First-principles data

cubic diamond (C), Sn_C–v_C complex, charge +1, spin 1/2, about C2h symmetry, nucleus: C with 4 C at 1.52 to 1.55 Å, 2.41 Å from the atom with the most spin, mean of 4 alike | r2SCAN on HSE06 geometries (remark: in a test radical the isotropic part was over 25% off the all-electron value) | isotropic ¹³C hyperfine coupling a: 10.2 MHz | axial ¹³C hyperfine coupling b (A∥ = a + 2b): 2.60 MHz
tetragonal (P42/nmc) Hf0.5Zr0.5O2 with Tb on 18.8% of the cation sites and compensating vacancies on 4.69% of the O sites, stress-free, one quasi-random Hf13Zr13Tb6O61 cell | r2SCAN+rVV10 (remark: the tetragonal cell is distorted, and is tetragonal only on average; nearer to cubic than to tetragonal) | mean Born effective charge of Tb: 4.01 e | mean Born effective charge of Hf: 5.25 e | mean Born effective charge of Zr: 5.34 e | mean Born effective charge of O: -2.65 e
NH2NH coadsorbed with EtCp on Rh(111) (EtCp preadsorbed at 1.9 nm⁻²), 1.57 nm² cell | r2SCAN+rVV10//rev-vdW-DF2 (remark: the same calculation in rev-vdW-DF2 missed its lab check on clean surfaces; the slab's lower magnetic state isn't used) | formation energy (against NH3(g) and H2(g)): 1.03 eV
bilayer of GaSe-type GaInS2 (S-In-Ga-S from the bottom) on SnS2 in AbC BccB stacking, sites lettered from the bottom, anions in capitals, strained to a common lattice | rev-vdW-DF2 with spin-orbit coupling (remark: not checked against measurements) | valence band maximum relative to the vacuum above (at 0.28 of the way from Γ to K): -6.257 eV | share of the valence band maximum on layer 1 from the bottom: 18 % | share of the valence band maximum on layer 2 from the bottom: 82 % | conduction band minimum relative to the vacuum above (at M): -5.134 eV | share of the conduction band minimum on layer 1 from the bottom: 97 % | share of the conduction band minimum on layer 2 from the bottom: 3 %
the reaction WH2Cp2* → WH2(Cp)* + (Cp)* on W(110) | optB88-vdW//rev-vdW-DF2 (remark: the same calculation in rev-vdW-DF2 missed its lab check; an adsorbate's ring lies on the surface, and has nearly left its metal; the barrier may be too low, as DFT didn't follow the whole path; the barrier may be far too high, as the path may not begin at the reactant's lowest pose; it probably has a faster way to split) | activation barrier from the adsorbed reactant: 0.52 eV
the transition state of the gas-phase ligand exchange Ti(N(CH3)2)3Cp + Si2H6 → TiH(N(CH3)2)2Cp + CH3N(CH3)SiH2SiH3, singlet path | ωB97X-D3(BJ) | Ti-N distance (breaking bond): 2.06 Å | Ti-N Mayer bond order (breaking bond): 0.68 | Si-H distance (breaking bond): 1.50 Å | Si-H Mayer bond order (breaking bond): 0.80 | Ti-H distance (forming bond): 2.37 Å | Ti-H Mayer bond order (forming bond): 0.15
amorphous In-Ga-Zn oxide (In:Ga:Zn = 1:3:6), O atom (bonded to 1 Ga and 2 Zn; to 1 Ga and 3 Zn without the defect; 1.68 Å from the defect) at interstitial H (charge +1; as a hydroxyl; nearest metals Zn at 2.5 Å, Ga at 2.7 Å, In at 2.8 Å, Zn at 3.0 Å and Zn at 3.1 Å) | r2SCAN meta-GGA (remark: not checked against measurements; a learned potential made the glass; without the cell's charged background, about 0.2 eV higher per unit of positive charge; with the core hole its sign may differ) | initial-state O 1s binding-energy shift (relative to its element's mean in the defect-free film): 0.02 eV | initial-state O 1s binding-energy shift (relative to the same atom without the defect): -0.25 eV
monoclinic HfO2 [P2_1/c], N_O–Ti_Hf complex, charge -1, on the O site with 4 Hf at 2.14 to 2.25 Å | r2SCAN meta-GGA (remark: such values missed their lab check, which had only other elements; the frozen core may make Hf's shifts 10 to 20% too large) | initial-state Hf 4f binding-energy shift from the perfect crystal (one atom 2.6 Å from the defect's centre): -0.46 eV | initial-state Hf 4f binding-energy shift from the perfect crystal (one atom 2.7 Å from the defect's centre): -0.45 eV | initial-state Hf 4f binding-energy shift from the perfect crystal (one atom 3.0 Å from the defect's centre): -0.28 eV
A-type La2O3, Si_La–H_i complex, charge 0, atom: O with 1 Si at 1.65 Å and 3 La at 2.67 to 2.75 Å, 1.6 Å from the defect | r2SCAN meta-GGA | Bader charge of O (ground state): -1.56 e | change in the Bader charge of O (from the perfect crystal): -0.20 e
N migration along the coincidence-lattice interface of Ir(111) with Si-terminated 3C-SiC(111), matched at 4:3 surface cells, rotated by 30°, SiC strained by 1.9% and 1.9% | DFT (PBEsol) (remark: the same calculation in r2SCAN missed its lab check; an idealized interface) | activation energy including any defect formation (along [-101]): 1.83 eV | activation energy including any defect formation (along [1-21]): 1.83 eV | activation energy in the easiest direction minus the bulk's: -0.27 eV | activation energy in the easiest direction minus the bulk's, plus the segregation energy: -2.01 eV
hafnon (HfSiO4), B_Si–H_i complex, charge -1, spin 1/2, about C1 symmetry, nucleus: O with 1 Si at 1.65 Å and 2 Hf at 2.10 to 2.12 Å, 2.61 Å from the atom with the most spin | PBEsol on HSE06 geometries (remark: this charge is never the stable one) | isotropic ¹⁷O hyperfine coupling a: -61.5 MHz | axial ¹⁷O hyperfine coupling b (A∥ = a + 2b): -7.55 MHz | quadrupole coupling eQVzz/h of ¹⁷O: -2.23 MHz | net spin on the atom (in its Voronoi cell): 0.059 electrons
bare Ru(0001), ordered monolayer of C6H6O (R-OH → RO* + ½ H2, R = phenyl), 3.17 molecules per nm², 1 per cell | rev-vdW-DF2 (remark: not checked against measurements) | work function of the uncoated surface: 5.35 eV